When SnAuAg (space group R-3m, #166) is calculated with r2SCAN, the volume is 21.7 Å³ per atom.

When Al₂SrTe₄ (space group I422, #97) is calculated with r2SCAN+rVV10, the mean Bader charge (Sr) is 1.53 e, the mean Bader charge (Al) is 2.00 e and the mean Bader charge (Te) is -1.38 e.